formula & case & theory & remark & ¹¹⁵In quadrupolar coupling constant C_Q [MHz] & quadrupolar asymmetry parameter η$_Q$ \\
\hline
amorphous In-Ga-Zn oxide (In:Ga:Zn = 3:2:1) & In atom (bonded to 5 O; to 6 O without the defect; 3.15 Å from the defect) at an O vacancy holding two H (charge +2; as one H on metal and a hydroxyl; the missing O was bonded to 2 In, 1 Ga and 1 Zn; nearest metals Ga at 1.9 Å, Zn at 2.4 Å, In at 2.7 Å, In at 3.0 Å and In at 3.7 Å) & r²SCAN & such values missed their lab check, which had only other elements; a learned potential made the glass & 230 & 0.43 \\
a-InGaZnO (In:Ga:Zn = 1:1:2) & In atom (neighbours O at 2.02, 2.06 and 2.06 Å; H at 1.79 Å; nearest metal Ga at 3.16 Å; 1.79 Å from the defect) at an O vacancy holding two H (charge 0; as two H on metals; the missing O was bonded to 1 In, 1 Ga and 2 Zn; nearest metals In at 1.9 Å, Zn at 2.4 Å, Zn at 2.4 Å, Ga at 2.7 Å and Zn at 3.4 Å) & LAK on r2SCAN geometries & such values missed their lab check, which had only other elements; a learned potential made the glass; includes a lasting rearrangement of the glass & -188 & 0.76 \\